Computed values

compound & symmetry & system & theory & remark & result \\
\hline
Ta2SiB & P63/mmc & - & PBEsol & - & resistivity at 300 K 15.5 μΩ cm \\
trigonal KLiGeF6 & P312 & - & PBEsol & - & lowest optical phonon at the zone centre (negative if imaginary) 87.52 cm⁻¹; mean electronic relative permittivity 1.923; long-wavelength refractive index (mean over directions) 1.387; birefringence (extraordinary less ordinary index) -0.016 \\
rhombohedral BiSbSe3 & R3m & under an applied pressure of 3 GPa & PET-OMat-S+D3(BJ) (machine-learned potential) & - & lowest optical phonon at the zone centre (negative if imaginary) 51.88 cm⁻¹ \\
monoclinic Cs2KPdCl5F & Cm & - & r2SCAN & doubtful: two programs disagree under PBEsol & mean distance from the Cs site to its first shell of neighbours 3.375 Å \\
monoclinic Sc6N3SO2 & C2/m & - & r2SCAN & - & density 4.237 g/cm³; mean distance to the nearest neighbour 2.213 Å; lattice constant a 5.621 Å; lattice constant b 9.736 Å; lattice constant c 5.698 Å; β of the conventional cell 109.2 ° \\
PdAgZn & I4mm & - & RPA@r2SCAN & - & formation energy -0.31 eV per atom \\
triclinic Zn2Pb2BiAsSb2 & P1 & - & SG4 & - & volume 31.2 Å³ per atom \\
NbV2C2 & R-3m & - & r2SCAN+SOC & - & formation energy -0.62 eV per atom \\
MAX-phase niobium gallium carbide & - & - & r2SCAN & - & volume 14.4 Å³ per atom \\
BaEu4Cd & P4/mmm & - & HISS & doubtful: it relaxed to a cell whose proportions differ from the given one's by over 8% & net magnetic moment 5.10 μB per atom \\
monoclinic In2TaNbO8 & P2 & -0.75% (010) biaxial strain & HSE06 & - & calculated smallest direct gap 5.199 eV \\
hexagonal Nb2IrAl3 & P6_3/mmc & - & PBEsol & - & resistivity at 300 K 41.8 μΩ cm \\
cubic ordered WGe0.5Si0.5 & Fm-3m & - & PBEsol & - & volume 14.5 Å³ per atom \\
trigonal GaAl5N3As3 & P3m1 & - & r2SCAN+SOC & - & formation energy -0.58 eV per atom \\
tetragonal Ti2MoSi & P4_2/mmc & - & PET-OMAD-S (machine-learned potential) & - & lowest optical phonon at the zone centre (negative if imaginary) 169.8 cm⁻¹ \\
tetragonal Hf4ZrN4 & I4/m & - & HSE06 & - & calculated band gap 0.00 eV \\